Calculated properties

AuKICl (R3m)
functional: r2SCAN
total (electronic + ionic) dielectric constant: 3.8

Zn$_6$CdTe$_7$ (R3m)
functional: WC
remark: doubtful: it includes the strain energy of another functional's geometry
formation energy: -0.25 eV atom⁻¹

MgSr2Zn (Fm-3m), on the lattice of MgLa2Zn
functional: HSE06
D(E) averaged from about 0.2 eV below to about 0.2 eV above E$_F$: 0.593 states/eV per atom
average Fermi velocity: 5.576 10⁵ m/s

K$_2$GeH$_6$ (P$\bar{3}$m1)
functional: PBEsol
formation energy: -0.05 eV atom⁻¹

GaLa$_4$PS$_2$ (P2/m)
functional: r2SCAN+SOC
formation energy: -1.82 eV atom⁻¹

AcBr2I (Cmcm), +3% uniaxial strain along [010]
functional: PBEsol
remark: without LO-TO splitting
top zone-centre optical mode: 145 cm-1

TiNaKF$_6$ (P312), biaxial ε$_∥$ = +1%, (10$\bar{1}$0) plane
functional: G0W0+BSE
binding energy of the first direct exciton: 4.266 eV
photon energy of the first optically allowed exciton resonance: 6.759 eV
BSE refractive index at 589 nm: 1.425

SiC$_2$N$_4$ (Pn$\bar{3}$m), at 2 GPa
functional: PET-OMAD-S (machine-learned potential)
atomic volume: 20.8 Å³/atom

CuRhIr$_2$ (Pmm2), cell parameters taken from Ir$_2$RhPt
functional: rMS-RPBEl
calculated bandgap: 0.00 eV

HgLiBr$_3$ (C2/m), biaxial ε$_∥$ = +0.5%, (001) plane
functional: HSE06+D3(BJ)
remark: without LO-TO splitting
top zone-centre optical mode: 291 cm-1

Ga$_3$Fe$_2$Ti$_3$ (P$\bar{6}$2m)
functional: PBEsol
D(E) averaged from about 0.4 eV below to about 0.4 eV above E$_F$: 0.707 states/eV per atom
ω$_{max}$(Γ) of the simulation cell: 281.9 cm-1

Pt$_2$MoTa (Cmmm)
functional: r2SCAN
D(E) averaged from about 0.2 eV below to about 0.2 eV above E$_F$: 0.663 states/eV per atom
average Fermi velocity: 4.053 10⁵ m/s
polarization-averaged intraband plasma energy: 5.194 eV
direction-averaged resistivity scaling figure of merit (ρ$_{0λ}$): 10.39 10⁻¹⁶ Ω m²

PbMn$_3$ (P6$_3$/mmc)
functional: HSE06
C$_{13}$: 28.62 GPa
C$_{33}$: 97.89 GPa
C$_{44}$: 40.65 GPa
maximum local spin moment: 4.367 μB
ν$_H$: 0.256
aggregate compressional wave velocity V$_P$: 3.440 km s⁻¹

InIrFeHf (F$\bar{4}$3m), +2.4% biaxial strain in (110), no Poisson relaxation
functional: HSE06
remark: doubtful
calculated minimum direct energy gap: 0.651 eV

Li3Ga (Fm-3m), -1.2% biaxial strain in the (110) plane
functional: HSEsol
atomic volume: 15.4 Å³/atom

Al$_2$GaSb$_3$ (P3m1), at 6 GPa
functional: PBEsol
frequency of the lowest Γ-point optical mode (negative values denote imaginary frequencies): 34.54 cm-1
orientation-averaged phonon thermal conductivity at room temperature: 19.48 W/(m·K)
phonon thermal conductivity κ$_{ph}$ in the plane normal to c at room temperature: 19.81 W/(m·K)
lattice thermal conductivity κ$_L$ along c at room temperature: 18.84 W/(m·K)
average lattice thermal conductivity of the isotopically pure crystal at room temperature: 19.86 W/(m·K)